DFT results

Calculations on an N atom (in C3H10NOSn; bonded to 2 C and Sn, and to Ga of the surface) of the adsorbed product of the step O-SnMe(NMe2)2* + H2O → O-SnMe(NMe2)(OH)* + HNMe2 (earlier: SnMe(NMe2)3 binds at O-H and loses NMe2 as HNMe2) on amorphous InGaZnO4 with 6.9 OH per nm² (coverage 0.86 per nm²) with HSE06 ΔSCF on r2SCAN+rVV10 geometries (remark: not checked against measurements; one small patch, and a learned potential made the glass; the surface is metastable, as it has a lower form; the product may have lower forms) yield a core-level N 1s binding-energy shift (relative to N bonded to 2 C and Sn in gaseous SnMe(NMe2)3) of 0.74 eV. With r2SCAN ΔSCF, we obtain for the H–vacancy complex (H<sub>i</sub>–Vac<sub>N</sub>) in zinc-blende BN (charge +2, atom: N with 4 B at 1.48 to 1.62 Å, 2.5 Å from the defect) (remark: such values missed their lab check; the H fills the vacancy) a core-level N 1s binding-energy shift (relative to the perfect crystal) of 1.59 eV, an initial-state part of the N 1s shift (relative to the perfect crystal) of 1.66 eV and a final-state (screening) part of the N 1s shift (relative to the perfect crystal) of -0.07 eV. Calculations on an N atom (in C6H16NSi; bonded to 2 C and Si, and to Al of the surface) of reacted SiH3(NiPr2) (split into C6H16NSi (on Al and N) and H (on Al)) on pristine AlN(10-10) (coverage 1.08 per nm²) with HSE06 ΔSCF on r2SCAN+rVV10 geometries (remark: not checked against measurements; other products may be lower) yield a core-level N 1s binding-energy shift (relative to N bonded to 2 C and Si in gaseous SiH3(NiPr2)) of 1.00 eV. Calculations on the In–F complex (In<sub>Ga</sub>–F<sub>N</sub>) in wurtzite GaN (space group P6<sub>3</sub>mc) (charge +2, atom: N with 3 Ga at 1.92 to 1.96 Å and 1 In at 2.07 Å, 2.1 Å from the defect) with PBEsol ΔSCF on r2SCAN geometries (remark: such values missed their lab check) yield a core-level N 1s binding-energy shift (relative to the perfect crystal) of 0.73 eV. With HSE06 ΔSCF on r2SCAN geometries, we obtain for the Ge–Ge complex (Ge<sub>Si</sub>–Ge<sub>Si</sub>) in β-Si<sub>3</sub>N<sub>4</sub> (charge -2, atom: N with 1 Si at 1.68 Å and 2 Ge at 1.78 to 1.97 Å, 1.8 Å from the defect) (remark: such values missed their lab check) a core-level N 1s binding-energy shift (relative to the same site in the perfect crystal) of -2.00 eV and a core-level N 1s binding-energy shift (relative to the mean over N's sites in the perfect crystal) of -1.90 eV. With RPBE ΔSCF on r2SCAN+rVV10 geometries, we obtain for an N atom (in C11H24HfN3, which has no bond to the surface; bonded to H, 2 C and Hf) of reacted HfCp(NMe2)3 (turned into C11H24HfN3 (with H from the slab, with no bond to the surface)) on 1 ML H(fcc)/Ru(0001) (coverage 0.99 per nm²) (remark: not checked against measurements; other products may be lower; the hole is probably overscreened in this small cell; a charge-transfer final state, so the main line may lie higher) a core-level N 1s binding-energy shift (relative to N bonded to 2 C and Hf in gaseous HfCp(NMe2)3, a mean over 3 such atoms, after adding the adsorbate-free surface's work function) of 2.91 eV. Calculations on an N atom (bonded to H, C and Si, and to Cu of the surface) of intact adsorbed SiH2(NHtBu)2 on bare Cu(111) slab (coverage 0.67 per nm²) with RPBE ΔSCF on r2SCAN+rVV10 geometries (remark: not checked against measurements) yield a core-level N 1s binding-energy shift (relative to N bonded to H, C and Si in gaseous SiH2(NHtBu)2, after adding the adsorbate-free surface's work function) of -0.30 eV. With PBEsol ΔSCF on r2SCAN+rVV10 geometries, we obtain for an N atom (bonded to 2 C and Hf; N-C 1.45 Å, N-Hf 2.06 Å) of intact adsorbed HfCp(NMe2)3 on Si(100)-(2×1), with one F on each dimer atom (coverage 0.85 per nm²) (remark: not checked against measurements; partly dissociated, with a bond stretched by over 18%; at best metastable, as a reacted form is lower) a core-level N 1s binding-energy shift (relative to N bonded to 2 C and Hf in gaseous HfCp(NMe2)3, a mean over 3 such atoms) of 0.56 eV. With HSE06 ΔSCF, we obtain for an N atom (bonded to 3 Si at 1.74 to 1.80 Å; 3.4 Å from the defect's centre; 2.5 Å into the amorphous Si3N4 from the interface) at an N vacancy (charge -1; 3.2 Å into the amorphous Si3N4 from the interface) in a stack of (001)Si/Si<sub>3</sub>N<sub>4</sub> structure (remark: atoms' shifts narrowly missed their lab check; one small model of the interface) a core-level N 1s binding-energy shift (relative to the mean line inside the amorphous Si3N4 without the defect) of -1.08 eV. Calculations on an N atom (in C4H13N2Si; bonded to 2 C and Si) of the adsorbed product of the step O-H* + SiH(NMe2)3 → O-SiH(NMe2)2* + HNMe2 on OH-terminated α-Al<sub>2</sub>O<sub>3</sub>(0001) with terminal and bridging OH densities of 5.1 and 5.1 nm⁻², respectively (coverage 0.73 per nm²) with HSE06 ΔSCF on r2SCAN+rVV10 geometries (remark: not checked against measurements; the product may have lower forms) yield a core-level N 1s binding-energy shift (relative to N bonded to 2 C and Si in gaseous SiH(NMe2)3) of 0.15 eV.